Q: What does r2SCAN+rVV10 give for Fm-3m Ag(100) on Fm-3m CsH(100)?
A: The minimum distance across the interface d_min is 1.92 angstrom and the interfacial dipole shift is 3.62 eV.